We ran r2SCAN+U on monoclinic BiCoO(PO4) (P21/c, No. 14) and found that its max. atomic-sphere spin moment m_s is 2.61 Bohr magnetons and its energy difference E_non-AM − E_AM between the most stable non-altermagnetic and altermagnetic orders is -1.7 meV per magnetic atom.